First-principles data

formula & system & functional & remark & result \\
\hline
bare TiN(100) & reaction MoCl5 → MoCl4* + Cl* at a full inhibitor layer of CF3C2H4SH (bound by CF3C2H4SH → C3H4SF3* + ½ H2; 5.6 per nm²), less one molecule per cell,, 1.78 nm² cell & optB88-vdW//r2SCAN+rVV10 & not checked against measurements & TS energy relative to separated reactants 0.76 eV; change in transition-state energy due to the inhibitor (inhibited − uninhibited, most favorable site on each) 5.82 eV \\
amorphous SiO2 with 4.1 OH per nm² & reaction O-H* + Cu(dmap)2 → O-Cu(dmap)* + Hdmap (Cu(dmap)2 = bis(1-dimethylamino-2-propoxo)copper) at a full inhibitor layer of (dimethylamino)trimethylsilane (bound by SiMe3(NMe2) + H* → SiC3H9* + C2H7N; 2.8 per nm²), less one molecule per cell,, 1.45 nm² cell & rev-vdW-DF2//r2SCAN+rVV10 & not checked against measurements; one patch of a glass that a learned potential made; the slab has a lower form & ΔE_r for non-interacting reactants going to non-interacting products 0.34 eV \\
clean W(110) surface & reaction Hf(NMe2)4 → C8H23HfN4* + H* (by C-H scission; Hf(NMe2)4 = tetrakis(dimethylamido)hafnium) at a full inhibitor layer of butanethiol (bound by BuSH → C4H9S* + ½ H2; 6.1 per nm²), less one molecule per cell,, A = 1.48 nm² per cell & r2SCAN+rVV10 & an unconfirmed saddle; the reference layer relaxed to a lower form & Bader charge of the reacting W atom at the transition state 0.17 e; Bader charge of the reacting C atom at the transition state 0.54 e; Bader charge of the reacting H atom at the transition state -0.31 e \\
bare Cu(111) & reaction C5H7N2* + H2O → IMe + OH* at a full inhibitor layer of 1,3-dimethylimidazol-2-ylidene (bound by IMe → C5H7N2* + ½ H2; 3.4 per nm²), 1.48 nm² cell & optB88-vdW//r2SCAN+rVV10 & r2SCAN+rVV10 missed its lab check on layers' densities and losses & energy barrier with respect to the adsorbed state 0.91 eV; TS energy relative to separated reactants 0.43 eV; reaction energy from the separated reactants to the adsorbed products -0.52 eV; ΔE_r for non-interacting reactants going to non-interacting products 0.54 eV; product desorption energy 1.05 eV \\
a-HfO2 with an OH site density of 6.7 sites/nm² & reaction [C5H13O2Si]* + MoCl5 → Cl* + [C5H13O2Si]MoCl4* at a full inhibitor layer of trimethoxy(propyl)silane (bound by Si(nPr)(OMe)3 + H* → SiC5H13O2* + CH4O; 2.5 per nm²), A = 1.19 nm² per cell & r2SCAN+rVV10 & not checked against measurements; its electronic state is in doubt; one patch of a glass that a learned potential made & reaction energy from the separated reactants to the adsorbed products 0.33 eV \\
clean Ru(0001) surface & reaction MoO2Cl2 → MoOCl2* + O* at a full inhibitor layer of butylphosphonic acid (bound by BuPO3H2 → PC4H10O3* + ½ H2; 5.7 per nm²), 1.57 nm² supercell, gas pressure 10 Pa & transition-state theory on rev-vdW-DF2//r2SCAN+rVV10 & not checked against measurements; a higher saddle may lie on the way; an inhibitor lifts off the surface, over an unknown barrier; from a constrained structure, not a true saddle; includes a rearrangement of the surface; other bonds change too; the adsorbed precursor is ionized, so this holds only at about one per cell; the inhibitors move aside, over an unknown barrier; the reference layer relaxed to a lower form; the top may be a constrained point on the way into the layer; with estimated vibrations & log10[k(400 °C)/s⁻¹] for the adsorbed precursor state reacting -3.0 \\